First-principles data

formula  space group  case  functional  remark  substitution energy [eV]
GeSi₂  P1  As incorporated on the Ge sublattice (As(Ge)) (next to 1 Ge and 3 Si), 1 of 8 replaced  PBE  doubtful: it includes the strain energy of another functional's geometry  0.4
Mg2SSe  P-4m2  Cl substituting for Se, 1 in 8  r2SCAN+D4  doubtful: it includes the strain energy of another functional's geometry  1.5
cubic disilver oxide  Pn-3m  F incorporated on the O sublattice (F(O)), 1 of 8 replaced  PW91  doubtful: it includes the strain energy of another functional's geometry  -0.4
BiSb₃Te₆  -  Br incorporated on the Te sublattice (Br(Te)) (site 1 of 6) in a sheet, 1 of 12 replaced  PBE  -  -0.1
Ni3TeO6  R3  N substituting for O (site 2 of 2), 1 in 24  PBEsol  not the ground state  2.8
ordered Sn₀.₂₅Ge₀.₇₅  P3m1  Al incorporated on the Ge sublattice (Al(Ge)) (site 3 of 9), 1 of 27 replaced  WC  doubtful: it includes the strain energy of another functional's geometry  0.0
Pd₃Ni₄Ge₄Si  Fmm2  In incorporated on the Pd sublattice (In(Pd)) (site 1 of 2), 1 of 6 replaced  r2SCAN  -  1.3
orthorhombic palladium monosilicide  -  Zn incorporated on the Si sublattice (Zn(Si)), 1 of 16 replaced  PBE  -  -0.2
wurtzite lithium bromide  P6₃mc  Ag incorporated on the Li sublattice (Ag(Li)), 1 of 18 replaced  PBEsol  -  2.6
cristobalite-like boron orthophosphate  -  Sn incorporated on the P sublattice (Sn(P)), 1 of 5 replaced  r2SCAN  doubtful  6.6
CaCuO2  P4/mmm  Na substituting for Ca, 1 in 8  SevenNet-0 (machine-learned potential)  -  3.5
Fe3GaO6  R3  Cd substituting for Ga, 1 in 4  PBE  -  2.6
ordered Ta₀.₅Nb₀.₅N  Imm2  Hf incorporated on the Ta sublattice (Hf(Ta)), 1 of 9 replaced  PBE  doubtful  -0.4
ordered Mg₀.₁₂₅Zn₀.₈₇₅O  P3m1  P incorporated on the O sublattice (P(O)) (site 7 of 8), 1 of 24 replaced  PW91  doubtful: it includes the strain energy of another functional's geometry  4.9
δ-molybdenum mononitride  P6₃mc  Ti incorporated on the Mo sublattice (Ti(Mo)) (site 1 of 2), 1 of 16 replaced  LDA  -  -2.4
ZrSnSe4  P2/m  Bi substituting for Sn, 1 in 4  r2SCAN  doubtful: it includes the strain energy of another functional's geometry  0.4
ordered Hf₀.₅Zr₀.₅O₂  I4₁/a  Y incorporated on the Zr sublattice (Y(Zr)), 1 of 4 replaced  PBEsol  doubtful  2.2
ordered AlP₀.₂₅As₀.₇₅  Pmm2  C incorporated on the P sublattice (C(P)), doped at 1 in 4, biaxially strained by -2.4% in the (001) plane  MACE-MPA-0 (machine-learned potential)  -  2.0
PbTiO₃ (lead(II) titanate)  Pm  In incorporated on the Pb sublattice (In(Pb)), 1 of 6 replaced  PBE  -  1.0
ordered Bi₂S₁.₅Te₁.₅  -  As incorporated on the S sublattice (As(S)) (3-fold site) in a sheet, 1 of 6 replaced  PBE  -  1.4
Pd₃P₂S₈ (palladium thiophosphate)  P-3m1  Sn incorporated on the P sublattice (Sn(P)), 1 of 4 replaced  r2SCAN+D3(BJ)  doubtful  1.3
Al₂O₃ (aluminum(III) oxide)  R3m  Zn incorporated on the Al sublattice (Zn(Al)) (6-fold site), 1 of 14 replaced  r2SCAN+rVV10  doubtful: it includes the strain energy of another functional's geometry  5.7
TiMo₃Se₃Te₅  P3m1  As incorporated on the Se sublattice (As(Se)) (site 3 of 3), 1 of 9 replaced  MACE-MPA-0 (machine-learned potential)  doubtful: it includes the strain energy of another functional's geometry  1.2
Ga₃Al₂P₃As₂  Cm  S incorporated on the As sublattice (S(As)) (next to 3 Al and 1 Ga), 1 of 6 replaced  PET-MAD-S 1.6 (machine-learned potential)  -  -0.7
Bi₃SbTe₆  -  Mn incorporated on the Bi sublattice (Mn(Bi)) (site 1 of 3) in a sheet, 1 of 6 replaced  PET-OMat-S (machine-learned potential)  -  0.4
ordered Ge₀.₄Si₀.₆  C2/m  In incorporated on the Ge sublattice (In(Ge)) (next to 3 Ge and 1 Si), 1 of 12 replaced  PBE  -  0.9
InGaMgO₄  R3m  Sn incorporated on the In sublattice (Sn(In)), 1 of 4 replaced  r2SCAN+rVV10  doubtful: it includes the strain energy of another functional's geometry  1.3
CoGa₂O₄ (cobalt gallate)  I4₁/amd  Sb incorporated on the Co sublattice (Sb(Co)), 1 of 4 replaced  PBE  -  1.7
tausonite (strontium titanium trioxide)  -  Ni incorporated on the Ti sublattice (Ni(Ti)), 1 of 8 replaced  LDA  -  8.1
HfTiSi2  R-3m  Nb substituting for Ti, 1 in 8  PET-MAD-S 1.6 (machine-learned potential)  -  0.4
In₂Al₂P₃Sb  Pm  As incorporated on the P sublattice (As(P)) (site 2 of 3), 1 of 12 replaced  PW91  doubtful: it includes the strain energy of another functional's geometry  0.1
SrZn2P2  P-3m1  Cu substituting for Zn, 1 in 12  PBEsol  -  0.7